[PET-OMat-S (machine-learned potential)] TiNi6Cd (P4/mmm) (remark: without LO-TO splitting): maximum zone-center phonon frequency (no LO-TO splitting) = 265 cm-1